DFT results

formula  space group  case  method  remark  result  experiment
AgPS  Pnma, #62  (1 0 0) face, 5.9 Å thin film  HSE06  -  IP 5.01 eV  -
InSn  P6̄m2, #187  Pb(In), sublattice concentration 1/18  LDA  doubtful  density of states within about 0.4 eV of the Fermi energy 0.500 states/eV per atom  -
TaWSSe₃  P3̄m1, #164  I(Se) (site 2 of 3), sublattice concentration 1/18  r²SCAN  doubtful: it includes the strain energy of another functional's geometry  substitution energy E_sub 0.52 eV  -
Rh2O3(II)-type aluminium oxide  -  Ir(Al), sublattice concentration 1/16  vdW-DF  -  calculated largest spacing between adjacent energy levels near the Fermi level 3.270 eV; calculated gap between the highest occupied and lowest unoccupied levels 3.270 eV  undoped Al2O3 (phase not stated): band gap = 8.8 eV (approximate)